{"compound": "shorted MIM capacitor with a wurtzite AlN(0001) dielectric and Al(111) electrodes", "system": "8 cation planes thick, fcc Al strained to fit the film, abrupt single-domain model, polarized from bottom to top, with one N moved from the film's outermost layer into the electrode at the top interface, one per 58 Å², neutral cell, planes counted from the interface that the polarization points away from", "method": "r²SCAN+rVV10", "remark": "not checked against measurements; an electrode reconstructed", "LDOS at E_F (cation plane 1) [per eV per cation]": 0.0034, "LDOS at E_F (cation plane 2) [per eV per cation]": 0.00033, "LDOS at E_F (cation plane 3) [per eV per cation]": 3.5e-05, "LDOS at E_F (cation plane 4) [per eV per cation]": 1.6e-05, "LDOS at E_F (cation plane 5) [per eV per cation]": 8.4e-05, "LDOS at E_F (cation plane 6) [per eV per cation]": 0.00091}
{"compound": "capacitor at V = 0 (film: wurtzite Al0.67Sc0.33N (0001), both electrodes: TiC (111) with C termination)", "system": "8 cation planes thick, ordered alloy with zigzag chains of the rarer cation, rock-salt TiC strained to fit the film, single domain, planes counted from the interface that the polarization points away from", "method": "r²SCAN+rVV10", "remark": "not checked against measurements; the electrode is strained by up to 7.1%; an electrode reconstructed; an interface reacted", "LDOS at E_F (cation plane 1) [per eV per cation]": 0.017, "LDOS at E_F (cation plane 2) [per eV per cation]": 0.0013, "LDOS at E_F (cation plane 3) [per eV per cation]": 0.00040, "LDOS at E_F (cation plane 4) [per eV per cation]": 7.7e-05, "LDOS at E_F (cation plane 5) [per eV per cation]": 0.00011, "LDOS at E_F (cation plane 6) [per eV per cation]": 0.00040}
{"compound": "BaTiO3(001) thin-film capacitor (polar tetragonal P4mm phase) with TiC(001) electrodes at zero bias (short circuit)", "system": "17 cation planes thick, ending in TiO2, rock-salt TiC strained to fit the film, abrupt single-domain model, planes counted from the interface that the polarization points away from", "method": "r²SCAN+rVV10", "remark": "not checked against measurements; the electrode is strained by up to 8.2%", "LDOS at E_F (cation plane 1) [per eV per cation]": 0.077, "LDOS at E_F (cation plane 2) [per eV per cation]": 0.0012, "LDOS at E_F (cation plane 3) [per eV per cation]": 0.0053, "LDOS at E_F (cation plane 4) [per eV per cation]": 8.2e-05, "LDOS at E_F (cation plane 5) [per eV per cation]": 0.00041, "LDOS at E_F (cation plane 6) [per eV per cation]": 5.7e-06}
{"compound": "zero-bias MIM junction of FE HfO2(001) (Pca2_1) with Mo(110) on both sides", "system": "8 cation planes thick, bcc Mo strained to fit the film, abrupt single-domain model, polarization counted from cubic fluorite, planes counted from the interface that the polarization points away from", "method": "r²SCAN+rVV10", "remark": "not checked against measurements", "LDOS at E_F (cation plane 1) [per eV per cation]": 0.097, "LDOS at E_F (cation plane 2) [per eV per cation]": 0.0056, "LDOS at E_F (cation plane 3) [per eV per cation]": 0.00028, "LDOS at E_F (cation plane 4) [per eV per cation]": 2.1e-05, "LDOS at E_F (cation plane 5) [per eV per cation]": 4.7e-05, "LDOS at E_F (cation plane 6) [per eV per cation]": 0.00067}
{"compound": "metal-ferroelectric-metal stack of (001)-oriented P4mm BaTiO3 and Ag(001) electrodes at zero bias", "system": "16 cation planes thick, ending in TiO2 below and BaO above, fcc Ag strained to fit the film, abrupt single-domain model, polarized toward the top interface, planes counted from the interface that the polarization points away from", "method": "r²SCAN+rVV10", "remark": "not checked against measurements", "LDOS at E_F (cation plane 1) [per eV per cation]": 0.071, "LDOS at E_F (cation plane 2) [per eV per cation]": 0.0020, "LDOS at E_F (cation plane 3) [per eV per cation]": 0.039, "LDOS at E_F (cation plane 4) [per eV per cation]": 0.00059, "LDOS at E_F (cation plane 5) [per eV per cation]": 0.055, "LDOS at E_F (cation plane 6) [per eV per cation]": 0.00067}
{"compound": "zero-bias MIM junction of FE Hf0.5Zr0.5O2(001) (Pca2_1) with Mo(110) on both sides", "system": "8 cation planes thick, ordered alloy, bcc Mo strained to fit the film, abrupt single-domain model, polarization counted from cubic fluorite, with 1/2 O added and 1/2 H added for each outermost cation at its top interface, polarized toward the top interface, planes counted from the interface that the polarization points away from", "method": "r²SCAN+rVV10", "remark": "not checked against measurements", "LDOS at E_F (cation plane 1) [per eV per cation]": 0.085, "LDOS at E_F (cation plane 2) [per eV per cation]": 0.0047, "LDOS at E_F (cation plane 3) [per eV per cation]": 0.00026, "LDOS at E_F (cation plane 4) [per eV per cation]": 2.3e-05, "LDOS at E_F (cation plane 5) [per eV per cation]": 3e-05, "LDOS at E_F (cation plane 6) [per eV per cation]": 0.00036}
{"compound": "ferroelectric orthorhombic (Pca2_1) Hf0.5Zr0.5O2(001) sandwiched between CoAl(110) electrodes under short-circuit conditions", "system": "8 cation planes thick, ordered alloy, CsCl-type CoAl strained to fit the film, abrupt single-domain model, polarization counted from cubic fluorite, polarized from bottom to top, with one O moved from the film's outermost layer into the electrode at the top interface, one per 79 Å², neutral cell, planes counted from the interface that the polarization points away from", "method": "r²SCAN+rVV10", "remark": "not checked against measurements; the electrode is strained by up to 6.9%", "LDOS at E_F (cation plane 1) [per eV per cation]": 0.033, "LDOS at E_F (cation plane 2) [per eV per cation]": 0.0025, "LDOS at E_F (cation plane 3) [per eV per cation]": 0.00011, "LDOS at E_F (cation plane 4) [per eV per cation]": 1.1e-05, "LDOS at E_F (cation plane 5) [per eV per cation]": 3e-05, "LDOS at E_F (cation plane 6) [per eV per cation]": 0.00039}
{"compound": "shorted MIM capacitor with a wurtzite Al0.67Sc0.33N(0001) dielectric and Al(111) electrodes", "system": "single-domain ordered alloy film of 16 cation planes, less abundant cation in zigzag chains, atomically sharp contacts to fcc aluminum strained to the film, first plane at the interface P points away from", "method": "r²SCAN+rVV10", "remark": "not checked against measurements; an electrode reconstructed", "LDOS at E_F (cation plane 1) [per eV per cation]": 0.029, "LDOS at E_F (cation plane 2) [per eV per cation]": 0.0038, "LDOS at E_F (cation plane 3) [per eV per cation]": 0.00052, "LDOS at E_F (cation plane 4) [per eV per cation]": 9.7e-05, "LDOS at E_F (cation plane 5) [per eV per cation]": 1.4e-05, "LDOS at E_F (cation plane 6) [per eV per cation]": 2.4e-06}
{"compound": "zero-bias junction of FE Hf0.5Zr0.5O2(001) (Pca2_1) with C-terminated TaC(111) on both sides", "system": "8 cation planes thick, ordered alloy, rock-salt TaC strained to fit the film, single domain, polarization counted from cubic fluorite, planes counted from the interface that the polarization points away from", "method": "r²SCAN+rVV10", "remark": "not checked against measurements; an electrode reconstructed; an interface reacted", "LDOS at E_F (cation plane 1) [per eV per cation]": 0.036, "LDOS at E_F (cation plane 2) [per eV per cation]": 0.0019, "LDOS at E_F (cation plane 3) [per eV per cation]": 0.00013, "LDOS at E_F (cation plane 4) [per eV per cation]": 8.1e-06, "LDOS at E_F (cation plane 5) [per eV per cation]": 1.3e-05, "LDOS at E_F (cation plane 6) [per eV per cation]": 0.00017}
{"compound": "metal-ferroelectric-metal stack of (001)-oriented P4mm PbZr0.5Ti0.5O3 and Ag(001) electrodes at zero bias", "system": "17 cation planes thick, ending in PbO, ordered alloy, fcc Ag strained to fit the film, single domain, planes counted from the interface that the polarization points away from", "method": "r²SCAN+rVV10", "remark": "not checked against measurements; an interface reacted", "LDOS at E_F (cation plane 1) [per eV per cation]": 0.022, "LDOS at E_F (cation plane 2) [per eV per cation]": 0.0048, "LDOS at E_F (cation plane 3) [per eV per cation]": 0.00039, "LDOS at E_F (cation plane 4) [per eV per cation]": 0.00018, "LDOS at E_F (cation plane 5) [per eV per cation]": 1.8e-05, "LDOS at E_F (cation plane 6) [per eV per cation]": 9e-06}
{"compound": "shorted MIM capacitor with a wurtzite ZnO(0001) dielectric and Ir(111) electrodes", "system": "sharp-interface monodomain model, 8 cation planes numbered from tail to head of P, Ir (fcc, Fm-3m) strained to the film's in-plane cell", "method": "r²SCAN+rVV10", "remark": "not checked against measurements", "LDOS at E_F (cation plane 1) [per eV per cation]": 0.054, "LDOS at E_F (cation plane 2) [per eV per cation]": 0.0047, "LDOS at E_F (cation plane 3) [per eV per cation]": 0.0014, "LDOS at E_F (cation plane 4) [per eV per cation]": 0.00049, "LDOS at E_F (cation plane 5) [per eV per cation]": 0.00032, "LDOS at E_F (cation plane 6) [per eV per cation]": 0.0016}
{"compound": "ferroelectric orthorhombic (Pca2_1) Hf0.5Zr0.5O2(111) sandwiched between short-circuited Rh(111) electrodes", "system": "6 cation planes thick, ordered alloy, fcc Rh strained to fit the film, abrupt single-domain model, polarization counted from cubic fluorite, polarized from bottom to top, with one O vacancy just above cation plane 5 from the bottom (by its place in the cubic fluorite), on a site that is threefold in the bulk, one per 45 Å², neutral cell, planes counted from the interface that the polarization points away from", "method": "r²SCAN+rVV10", "remark": "not checked against measurements; the defect is spread over several sites", "LDOS at E_F (cation plane 1) [per eV per cation]": 0.050, "LDOS at E_F (cation plane 2) [per eV per cation]": 0.0032, "LDOS at E_F (cation plane 3) [per eV per cation]": 0.00017, "LDOS at E_F (cation plane 4) [per eV per cation]": 0.00031, "LDOS at E_F (cation plane 5) [per eV per cation]": 0.0045, "LDOS at E_F (cation plane 6) [per eV per cation]": 0.089}
{"compound": "shorted MIM capacitor with a wurtzite Al0.67Sc0.33N(0001) dielectric and Pt(111) electrodes", "system": "8 cation planes thick, ordered alloy with zigzag chains of the rarer cation, at -1% biaxial strain, fcc Pt strained to fit the film, abrupt single-domain model, planes counted from the interface that the polarization points away from", "method": "r²SCAN+rVV10", "remark": "not checked against measurements", "LDOS at E_F (cation plane 1) [per eV per cation]": 0.019, "LDOS at E_F (cation plane 2) [per eV per cation]": 0.0024, "LDOS at E_F (cation plane 3) [per eV per cation]": 0.00030, "LDOS at E_F (cation plane 4) [per eV per cation]": 6.6e-05, "LDOS at E_F (cation plane 5) [per eV per cation]": 0.00025, "LDOS at E_F (cation plane 6) [per eV per cation]": 0.00059}
{"compound": "a shorted capacitor of wurtzite GaN (0001) between Zr-ended ZrN(111) electrodes", "system": "8 cation planes thick, rock-salt ZrN strained to fit the film, abrupt single-domain model, planes counted from the interface that the polarization points away from", "method": "r²SCAN+rVV10", "remark": "not checked against measurements", "LDOS at E_F (cation plane 1) [per eV per cation]": 0.10, "LDOS at E_F (cation plane 2) [per eV per cation]": 0.017, "LDOS at E_F (cation plane 3) [per eV per cation]": 0.0067, "LDOS at E_F (cation plane 4) [per eV per cation]": 0.0026, "LDOS at E_F (cation plane 5) [per eV per cation]": 0.0012, "LDOS at E_F (cation plane 6) [per eV per cation]": 0.0017}
{"compound": "zero-bias MIM junction of FE Hf0.5Zr0.5O2(111) (Pca2_1) with Ru(0001) on both sides", "system": "6 cation planes thick, ordered alloy, hcp Ru strained to fit the film, abrupt single-domain model, polarization counted from cubic fluorite, polarized from bottom to top, with one O vacancy just above cation plane 5 from the bottom (by its place in the cubic fluorite), on a site that is fourfold in the bulk, one per 45 Å², neutral cell, planes counted from the interface that the polarization points away from", "method": "r²SCAN+rVV10", "remark": "not checked against measurements", "LDOS at E_F (cation plane 1) [per eV per cation]": 0.093, "LDOS at E_F (cation plane 2) [per eV per cation]": 0.0056, "LDOS at E_F (cation plane 3) [per eV per cation]": 0.00035, "LDOS at E_F (cation plane 4) [per eV per cation]": 0.00069, "LDOS at E_F (cation plane 5) [per eV per cation]": 0.0082, "LDOS at E_F (cation plane 6) [per eV per cation]": 0.16}
{"compound": "metal-ferroelectric-metal stack of (001)-oriented P4mm PbTiO3 and Pt(001) electrodes at zero bias", "system": "17 cation planes thick, ending in PbO, at -3% biaxial strain, fcc Pt strained to fit the film, abrupt single-domain model, planes counted from the interface that the polarization points away from", "method": "r²SCAN+rVV10", "remark": "not checked against measurements", "LDOS at E_F (cation plane 1) [per eV per cation]": 0.18, "LDOS at E_F (cation plane 2) [per eV per cation]": 0.032, "LDOS at E_F (cation plane 3) [per eV per cation]": 0.0053, "LDOS at E_F (cation plane 4) [per eV per cation]": 0.00085, "LDOS at E_F (cation plane 5) [per eV per cation]": 0.00014, "LDOS at E_F (cation plane 6) [per eV per cation]": 2.3e-05}